* M-phase (P21/c) ZrO2 (010) film with 6 layers of metal ions and vacuum on both sides, with 2 adsorbed HF per face in a 27 Å² surface unit cell: r2SCAN+rVV10 (remark: not checked against measurements) mean bond length of F bound to 1 cation (at the surface) 1.99 Å, mean Bader charge of F bound to 1 cation (at the surface) -0.75 e, mean bond length of F bound to 2 cations (at the surface) 2.13 Å, mean Bader charge of F bound to 2 cations (at the surface) -0.76 e, mean bond length of O bound to 3 cations (at the surface) 2.11 Å, mean Bader charge of O bound to 3 cations (at the surface) -1.31 e
* M-phase (P21/c) HfO2 (-101) film with 8 layers of metal ions and vacuum on both sides, per face and per 35 Å² cell: 2 O exchanged, each for 2 F: r2SCAN+rVV10 (remark: not checked against measurements) mean bond length of F bound to 1 cation (at the surface) 1.90 Å, mean Bader charge of F bound to 1 cation (at the surface) -0.68 e, mean bond length of F bound to 2 cations (at the surface) 2.09 Å, mean Bader charge of F bound to 2 cations (at the surface) -0.72 e, mean bond length of F bound to 3 cations (at the surface) 2.24 Å, mean Bader charge of F bound to 3 cations (at the surface) -0.78 e